Calculated properties

gaseous RuCl, name: ruthenium monochloride by binary-encounter-Bethe (BEB) theory on G0W0 levels//ωB97X-D3(BJ) (remark: not checked against measurements) → total EI cross section (70 eV) 11.0 Å², total EI cross section (100 eV) 10.6 Å², total EI cross section (200 eV) 8.30 Å², total EI cross section (500 eV) 4.85 Å², total EI cross section (1000 eV) 2.94 Å²
zincite (ZnO), vacant Zn site paired with a Li dopant on a Zn site, spin-1 center in the -1 charge state, symmetry close to C1 by DD-PBE0 on HSE06 geometries → combined contribution of all lithium atoms to the net spin magnetisation 0.00 electrons, combined contribution of all oxygen atoms to the net spin magnetisation 1.97 electrons, combined contribution of all zinc atoms to the net spin magnetisation 0.03 electrons
amorphous In-Ga oxide (In:Ga = 1:2), O atom (bonded to 1 In and 2 Ga; 2.62 Å from the defect) at an O vacancy (charge 0; the missing O was bonded to 3 Ga; nearest metals Ga at 1.6 Å, Ga at 2.0 Å, Ga at 2.1 Å, In at 3.3 Å and Ga at 3.4 Å) by r²SCAN (remark: such values missed their lab check; a learned potential made the glass; includes a lasting rearrangement of the glass) → ¹⁷O QCC (C_Q) 3.54 MHz, quadrupolar asymmetry 0.11
α-cristobalite SiO₂(101) slab bearing 4.9 single silanols (≡Si-OH) per square nanometer of surface, band of the bend of CH bonded to two C and Hf (mixed with the C-C stretch of CH bonded to two C and Hf; the highest in wavenumber of 5 such; 4 modes per cell) at the reacting site after the step O-Hf(C5H5)2Cl* + H2O → O-Hf(C5H5)2(OH)* + HCl (earlier: HfCp2Cl2 binds at O-H and loses Cl as HCl), cell area 1.6 nm² by PBEsol (remark: not checked against measurements; another conformer than in r2SCAN+rVV10; the product may have lower forms; rough, from few k-points) → infrared band strength per cell, summed over the two in-plane axes 13 km/mol
gas-phase reaction BCl3(py) → BCl3 + pyridine, py: pyridine by ωB97M-V//PBE0-D3(BJ) (remark: this method missed its lab check) → reaction Gibbs energy, ΔrG, at T = 700 K and p = 1 bar -11 kJ mol⁻¹
gas-phase dissociation LaCl3(PMe3)⁺ → LaCl3⁺ + PMe3 by ωB97M-V//ωB97X-D3(BJ) (remark: not checked against measurements) → 0 K dissociation energy 3.10 eV
AlN(101̄0) with one OH on each surface Al atom and one H on each surface N atom, N atom (in C8H25HfN4; bonded to 2 C and Hf; one of 3 alike) of reacted Hf(NMe2)4 (split into C6H18HfN3 (on O) and C2H7N (with H from the slab, with no bond to the surface)), surface concentration Γ = 1.08 nm⁻² by HSE06 ΔSCF on r²SCAN+rVV10 geometries (remark: its lab check passed, but had no case like this; the surface is metastable, as it has a lower form; other products may be lower) → N 1s binding energy (referenced to the vacuum level of the adsorbate-free surface, calibrated to one measured line) 401.70 eV, N 1s BE shift from the substrate signal -0.19 eV
trigonal V₂N (P3̄1m, no. 162), vacancy-assisted Mn migration, V-site substitutional–vacancy pair, vacancy also on the V site by r²SCAN (remark: not checked against measurements; activation energies built on it missed their lab check) → activation energy for migration within the (001) plane 2.54 eV, upper bound on the 3D migration barrier 2.63 eV, energy of the highest solute–vacancy exchange transition state above the lowest-energy solute–vacancy pair 1.66 eV